Simulation summary

Crystal; Space group; Case; experimental value; Theory; Remark; Magnetization M [μB per atom]
Co2AlGe; Fm-3m; -; -; PBEsol; -; 0.3
Y₂FeC; Immm, #71; ferromagnetic; -; AM05; -; 0.2
UCoAl₄; P6̄2m, #189; [0001] axis strained by +3%, remaining dimensions unchanged; -; PBEsol; -; 0.3
NbV₄Co; F4̄3m, #216; -; -; optPBE-vdW; -; 0.3
WIrCoCu; F4̄3m, #216; at 2 GPa; -; HSE06; -; 0.3
high-temperature tetragonal La₂NiO₄; -; -; -; LDA; -; 0.1
ordered MnAu₅Al₀.₅In₀.₅; I4/mmm, #139; ferromagnetic (101) planes stacked antiferromagnetically; -; LDA; -; 0.0
Ca4Ir2Co2AlGa; C2; -; -; HISS; -; 0.3
C₂₀H₁₂N₄NiS₈; P1̄, #2; at 4 GPa; -; HISS; -; 0.0
NpN; P6₃mc, #186; -; NpN (NaCl type, Fm-3m): saturation moment per atom = 0.7 μB; LDA; -; 1.9
Mn₂FeNi₉; P3̄m1, #164; -; -; PBEsol+SOC; -; 1.2
MnTe; F4̄3m, #216; -1.5% biaxial strain parallel to (111); -; LDA; -; 2.2
V3Mn2ReCo3Pt3; P-1; -; -; PBEsol; doubtful; 0.3
CoAg₆Al; P4/mmm, #123; +1.5% biaxial strain parallel to (001); -; TM; -; 0.0
RuCoPbO₆; P312, #149; [0001] axis strained uniaxially by -2.25%; -; LDA; -; 0.0
FeIr₆Al; P4/mmm, #123; magnetic configuration: parallel; -; r2SCAN; doubtful; 0.4
Fe₂P₂O₇; C2/m, #12; [010] axis strained uniaxially by +0.5%; -; TASK; -; 0.7
MnN₂Se₂; P3̄m1, #164; +1.5% biaxial strain parallel to (0001); -; rev-vdW-DF2; -; 0.5
IrFeBi2O8; Cmmm; -; -; r2SCAN; -; 0.5
CrPd8; I4/mmm; spins ferromagnetic; -; r2SCAN; -; 0.3
CrFe₃Te₄; P4̄3m, #215; -; -; optB88-vdW; -; 0.8
Fe2CoAlC; P4/mmm; at 1.5 GPa; -; OFR2; -; 0.4
Tl₂MnSiTe₄; I4̄2m, #121; -; -; HSE06; -; 0.0
VSnPtSe6; Cm; spins ferromagnetic; -; mBEEF; -; 0.2